Computed values

crystal, symmetry, system, theory, remark, result
TaNb₁₀, C2/m, -, PET-OMat-S (machine-learned potential), -, lowest Γ-point phonon frequency excluding acoustic modes (imaginary reported as negative) 69.68 cm-1
HfZr₂S₃Se₃, Cm, +1.6% (001) biaxial strain, r2SCAN+D3(BJ), doubtful, conduction-band effective mass 0.72 mₑ
Rh₅Co, P4/mmm, "ε_[001] = -3%, uniaxial", MACE-MPA-0 (machine-learned potential), -, E_strain 10.04 meV atom⁻¹; longitudinal stress in uniaxial tension (+) or compression (−) -7.566 GPa
In₂AlSb₃, I4/mmm, "ε_[110] = +1.5%, uniaxial", HSE06, -, density of states within about 0.2 eV of the Fermi energy 0.529 states/eV per atom
Co₃Cu₃Sb₂, Amm2, -, PBEsol, -, volume 13 A^3/atom
ZrSO, Pnma, -, optB86b-vdW, doubtful, conduction-band effective mass 2.74 mₑ
W₃Se₄STe, Cm, pressure: 1 GPa, rev-vdW-DF2, -, volume 21 A^3/atom
Mg₃Hg₂Se₅, R3m, -, PBEsol, -, calculated band gap 0.2 eV